Task: estimate the r²SCAN+rVV10 result for Ag2CaBaAs2 [P-3m1].
Answer: band gap pressure coefficient 63.1 meV/GPa, computed dE_g/d ln V -3.47 eV, computed direct band gap deformation potential ∂E_g,dir/∂ln V -3.47 eV and bulk modulus (K) 54.9 GPa

Task: estimate the r²SCAN+rVV10 result for BaRbSb [P6_3/mmc].
Answer: shear elastic modulus 16.2 GPa, elastic modulus 40.0 GPa, Poisson ratio 0.23, density 4.82 g cm⁻³, bulk modulus (K) 24.8 GPa and universal elastic anisotropy index 0.18

Task: estimate the r2SCAN meta-GGA result for NiMnP [P-62m].
Answer: Mn 3d electron count per atom (filled states) 5.7, occupied Mn 3d band center relative to the Fermi level -2.91 eV, Ni 3d electron count per atom (filled states) 8.9, occupied Ni 3d band center relative to the Fermi level -2.65 eV, P 3p electron count per atom (filled states) 4.0 and occupied P 3p band center relative to the Fermi level -5.47 eV

Task: estimate the r2SCAN meta-GGA result for GaRuFeNb [F-43m].
Answer: magnetic moment 0.00 μB per atom